Calculated properties

(110)-oriented RhPdAgIn surface (F-43m), t_film = 6.7 Å / r²SCAN-L / D(E) averaged from about 0.2 eV below to about 0.2 eV above EF 0.515 states/eV per atom
(0001)-oriented NiSn3 surface (P63/m), t_film = 7.9 Å / BLYP (remark: doubtful) / D(E) averaged from about 0.2 eV below to about 0.2 eV above EF 0.571 states/eV per atom
Pt2PdB (Cmcm) / DFT-PBEsol / D(E) averaged from about 0.2 eV below to about 0.2 eV above EF 0.482 states/eV per atom / arithmetic mean of the Voigt and Reuss shear moduli 57.04 GPa / VRH-averaged elastic modulus E 158.8 GPa / Voigt-Reuss-Hill Poisson ratio ν_VRH 0.392 / polycrystalline longitudinal sound velocity 4.470 km s⁻¹ / shear sound speed (polycrystalline) 1.886 km s⁻¹
BaCoNiP2, (100) surface slab, about 8 Å thick, with europium in place of the outermost barium / DFT-PBEsol / D(E) averaged from about 0.2 eV below to about 0.2 eV above EF 0.753 states/eV per atom / spin polarization near EF 22.35 % / largest on-site spin moment 6.761 Bohr magnetons
(10-10)-oriented Ti3TaNb2Ru6 surface (P-3m1), t_film = 11.4 Å / HISS / D(E) averaged from about 0.2 eV below to about 0.2 eV above EF 0.466 states/eV per atom
(110)-oriented Ta4WMo surface (P4/mmm), t_film = 9.1 Å / r²SCAN+SOC / D(E) averaged from about 0.2 eV below to about 0.2 eV above EF 0.838 states/eV per atom
Co2Pd (P-62m) / DFT-r2SCAN / D(E) averaged from about 0.2 eV below to about 0.2 eV above EF 0.667 states/eV per atom / spin polarization near EF -62.44 % / largest on-site spin moment 2.074 Bohr magnetons
(001)-oriented ScCu2Si surface (Cmcm), t_film = 12.6 Å / r²SCAN+D3(BJ)-ATM / D(E) averaged from about 0.2 eV below to about 0.2 eV above EF 0.284 states/eV per atom
(001)-oriented Zr2Ti2N3 surface (C2/m), t_film = 10.2 Å / DFT-r2SCAN / D(E) averaged from about 0.2 eV below to about 0.2 eV above EF 0.542 states/eV per atom
(100)-oriented Sc5HfN4 surface (C2/m), t_film = 6.7 Å / SG4 / D(E) averaged from about 0.2 eV below to about 0.2 eV above EF 0.664 states/eV per atom
(100)-oriented LuCo2Ge2 surface (I4/mmm), t_film = 3.9 Å / r²SCAN+rVV10 / D(E) averaged from about 0.2 eV below to about 0.2 eV above EF 0.924 states/eV per atom
Fe3Co2Pd (P4/mmm), (101) surface, 10.4 Å film / DFT-PBEsol / D(E) averaged from about 0.2 eV below to about 0.2 eV above EF 0.686 states/eV per atom / spin polarization near EF -53.55 % / largest on-site spin moment 2.973 Bohr magnetons
CuAu2Te4 (C2/m) / DFT-PBEsol / D(E) averaged from about 0.2 eV below to about 0.2 eV above EF 0.462 states/eV per atom / arithmetic mean of the Voigt and Reuss shear moduli 21.70 GPa / VRH-averaged elastic modulus E 59.89 GPa / Voigt-Reuss-Hill Poisson ratio ν_VRH 0.380 / polycrystalline longitudinal sound velocity 3.390 km s⁻¹ / shear sound speed (polycrystalline) 1.492 km s⁻¹
ScZrSe, (101) surface slab, roughly 10 angstroms thick, using the ordered phase's crystallographic axes / MS-B86bl / D(E) averaged from about 0.2 eV below to about 0.2 eV above EF 0.932 states/eV per atom
(100)-oriented SrIr2Si2 surface (I4/mmm), t_film = 12.3 Å / DFT-PBEsol / D(E) averaged from about 0.2 eV below to about 0.2 eV above EF 0.486 states/eV per atom
(001)-oriented TaPt2 surface (I4/mmm), t_film = 4.2 Å / DFT-PBEsol / D(E) averaged from about 0.2 eV below to about 0.2 eV above EF 1.333 states/eV per atom
(001)-oriented YPdGa surface (Pnma), t_film = 3.8 Å / DFT-HSE06 / D(E) averaged from about 0.2 eV below to about 0.2 eV above EF 0.603 states/eV per atom
(100)-oriented Ag4Al3 surface (Immm), t_film = 4.6 Å / DFT (LDA) (remark: doubtful) / D(E) averaged from about 0.2 eV below to about 0.2 eV above EF 0.467 states/eV per atom
ScPdGa (P-6m2), (11-20) surface, 13.1 Å film / DFT-HSE06 / D(E) averaged from about 0.2 eV below to about 0.2 eV above EF 0.455 states/eV per atom
MgScZr2 (P4mm) / MVS / D(E) averaged from about 0.2 eV below to about 0.2 eV above EF 1.074 states/eV per atom / mean magnitude of the group velocity on the Fermi surface 2.121 10⁵ m/s
Zr2Pd4ZnAl (P-3m1) / DFT-PBEsol / D(E) averaged from about 0.2 eV below to about 0.2 eV above EF 0.640 states/eV per atom / arithmetic mean of the Voigt and Reuss shear moduli 49.63 GPa / VRH-averaged elastic modulus E 134.9 GPa / elastic stiffness constant C11 234.1 GPa / elastic stiffness constant C12 135.5 GPa / elastic stiffness constant C13 110.3 GPa
(10-10)-oriented YbHg3 surface (P63/mmc), t_film = 11.2 Å / DFT-HSE06 (remark: doubtful) / D(E) averaged from about 0.2 eV below to about 0.2 eV above EF 0.372 states/eV per atom
V2IrC, (11-20) film, about 7 Å thick (on the ordered crystal's own axes), with Co for the outermost Ir / DFT-PBEsol / D(E) averaged from about 0.2 eV below to about 0.2 eV above EF 1.035 states/eV per atom / spin polarization near EF -3.34 % / largest on-site spin moment 0.568 Bohr magnetons
(001)-oriented Sc5TiIn6 surface (Immm), t_film = 6.6 Å / DFT-PBEsol / D(E) averaged from about 0.2 eV below to about 0.2 eV above EF 1.119 states/eV per atom / spin polarization near EF 12.04 % / largest on-site spin moment 1.027 Bohr magnetons
La5PSb4 (I4/mmm) / r²SCAN+D4 / D(E) averaged from about 0.2 eV below to about 0.2 eV above EF 0.071 states/eV per atom
SrAuCuGe2 (I-4m2) / PBEsol+SOC / D(E) averaged from about 0.2 eV below to about 0.2 eV above EF 0.326 states/eV per atom
(101)-oriented Ta4GaB surface (P4/mcc), t_film = 9.6 Å / DFT-PBEsol / D(E) averaged from about 0.2 eV below to about 0.2 eV above EF 0.709 states/eV per atom
(110)-oriented Sr2MgAu surface (P4/mmm), t_film = 13.4 Å / DFT-PBEsol (remark: doubtful) / D(E) averaged from about 0.2 eV below to about 0.2 eV above EF 0.885 states/eV per atom
(101)-oriented Ti2Co2Pd surface (P4/mbm), t_film = 9.3 Å / DFT-HSE06 / D(E) averaged from about 0.2 eV below to about 0.2 eV above EF 0.545 states/eV per atom
Ti2Ru3Ni2Al3 (C2/m) / DFT-r2SCAN / D(E) averaged from about 0.2 eV below to about 0.2 eV above EF 0.536 states/eV per atom
(100)-oriented Ta4Ir surface (I4/m), t_film = 7.1 Å / BEEF-vdW / D(E) averaged from about 0.2 eV below to about 0.2 eV above EF 0.927 states/eV per atom
CaNiSi2 (Cmcm), (001) surface, 3.9 Å film / DFT (LDA) / D(E) averaged from about 0.2 eV below to about 0.2 eV above EF 0.667 states/eV per atom